Calculated properties

1. Ba2O(N3)F (space group C2/c), (100) surface: band alignment in G0W0 (on r2SCAN's bands) (remark: about 1.1 eV less on a face of like energy) E$_{vac}$ − E$_{VBM}$ (G0W0, lowest-energy surface) 6.83 eV, electron affinity from one-shot GW 0.66 eV
2. LiTl$_2$In$_3$F$_{12}$ (space group P2$_1$/c): derived from HSE06, and from the study of self-trapping (r2SCAN+rVV10, with the carrier's self-interaction removed), with any spin-orbit correction calculated band gap (including any spin-orbit correction) minus the self-trapped hole level depth 2.01 eV
3. caesium dimolybdate (space group P$\bar{1}$): G0W0@r2SCAN (with r2SCAN's spin-orbit coupling added) calculated lowest direct energy gap at the G0W0 level including spin–orbit interaction 7.09 eV, calculated minimum direct gap minus fundamental gap from G0W0 with spin-orbit coupling 0.02 eV
4. InAlF$_4$ (space group Cc), (100) surface: DFT-r2SCAN γ$_{surf}$ 0.1 J m⁻²